Calculated properties

α-Al2O3 (R-3c), vacancy of Al, charge 0, spin 3/2, about C3 symmetry, nucleus: Al with 6 O at 1.82 to 1.98 Å, 1.93 Å from the atom with the most spin, mean of 3 alike by PBEsol on HSE06 geometries (remark: the ground state is unsure) → quadrupole coupling eQVzz/h of ²⁷Al 3.22 MHz, net spin on the atom (in its Voronoi cell) -0.003 electrons
wurtzite AlN (P63mc), C substitutional on Al, charge +2, spin 1/2, about Cs symmetry, nucleus: Al with 4 N at 1.86 to 1.88 Å, 1.88 Å from the atom with the most spin, mean of 2 alike by r²SCAN on HSE06 geometries → quadrupole coupling eQVzz/h of ²⁷Al -3.50 MHz, net spin on the atom (in its Voronoi cell) -0.002 electrons